Computed values

Formula; Symmetry; Case; Method; Remark; Result
HfSn2S6; P-3m1; Br substituting for S (site 1 of 3), 1 in 24; DFT (LDA); -; "calculated widest gap in the density of states around EF 0.737 eV; calculated energy gap between occupied and unoccupied states 0.000 eV"
VIr2TeSe5; No. 8; -; DFT-r2SCAN; -; formation energy -0.47 eV atom⁻¹
stannite Cu2HgGeS4; I-42m; -; TASK; -; median of the energy distribution of optical transitions 4.790 eV
intermetallic SrAg8Ga4; No. 2; -; DFT-r2SCAN; -; "lattice parameter a 5.295 angstrom; b 7.187 angstrom; c 7.188 angstrom"
Rb2CdFCl3; No. 71; (100) face, t_film = 11.1 Å; PET-MAD-S 1.6 (machine-learned potential); -; surface energy σ 0.31 J/m^2
intermetallic CaMgAu2; No. 123; (110) face, t_film = 4.8 Å; r2SCAN+SOC; -; WF 3.13 eV
intermetallic Mg2PdAl; No. 194; -; DFT-HSE06; -; density of states within about 0.2 eV of the Fermi energy 0.273 states/eV per atom
CaCoF4; I41/a; (101) surface, 9.4 Å film; DFT-HSE06; -; ionization energy 6.27 eV
MgAg2GeTe4; I-42m; neutral Mg-on-Ag antisite, 32-atom cell, from the pure elements; PET-OMat-S+D3(BJ) (machine-learned potential); -; E_f -1.28 eV
NiAg2Cu5; R3m; -; DFT (LDA); -; "density of states within about 0.4 eV of the Fermi energy 0.499 states/eV per atom; largest on-site spin moment 0.000 μB"
intermetallic AuAl; No. 187; Al-site Sn, 1-in-12 replacement; DFT-HSE06; doubtful; ΔE_sub 0.86 eV
lanthanum bismuth selenide (La3BiSe2); No. 164; (10-10) face, t_film = 7.6 Å; DFT-r2SCAN; -; "⟨dNN⟩ 2.961 angstrom; geometric slab thickness excluding atomic radii 6.116 angstrom; minimum interatomic distance 2.889 angstrom"
intermetallic LaAuAl3Ga3; No. 99; -; WC; -; density of states within about 0.4 eV of the Fermi energy 0.264 states/eV per atom
Cr4AgZnSe8; F-43m; -; MS0; -; "density of states within about 0.4 eV of the Fermi energy 0.286 states/eV per atom; spin polarization around the Fermi energy 39.09 %; largest on-site spin moment 2.998 μB"
intermetallic Ba2PdSn3; No. 69; neutral Pd vacancy, 24-atom simulation cell, with respect to the elemental phases; vdW-DF2; doubtful: it includes the strain energy of another functional's geometry; E_f 1.00 eV
ordered Li2Ta0.5Nb0.5VS4; No. 44; -; DFT-PBEsol; doubtful: it relaxed to a cell whose proportions differ from the given one's by over 8%; calculated band gap 0.30 eV